crystal  space group  theory  result
LaAu7Ga5  Imm2  r2SCAN meta-GGA  number of 5d electrons per lanthanum atom in filled states 2.3; occupied La 5d band centre relative to EF -3.27 eV; number of 4f electrons per lanthanum atom in filled states 0.2; occupied La 4f band centre relative to EF -2.83 eV; number of 5d electrons per gold atom in filled states 9.6; occupied Au 5d band centre relative to EF -5.02 eV
monoclinic Ti₂PtGe₂  C2/m  r2SCAN meta-GGA  number of 3d electrons per titanium atom in filled states 2.9; occupied Ti 3d band centre relative to EF -1.90 eV; number of 5d electrons per platinum atom in filled states 8.9; occupied Pt 5d band centre relative to EF -4.61 eV; number of 4s electrons per germanium atom in filled states 1.4; occupied Ge 4s band centre relative to EF -9.69 eV